Simulation summary

compound	symmetry	method	ΔEf [eV/atom]
Nd4InSbS9	P43212	BLYP	-1.56